Simulation summary

Task: estimate the DFT (PBEsol) result for Ti on a Ni site at the Σ5 (210)[001] symmetric tilt grain boundary of CaF2-type NiSi$_{2}$ (one segregated atom for every 1.30 nm² of boundary) (remark: not checked against measurements; the cut leaves faces that lie above the crystal's plain ones).
Answer: Rice-Wang change in the work of separation per solute atom (negative if embrittling) (solute at its most stable site on either fracture surface) -0.14 eV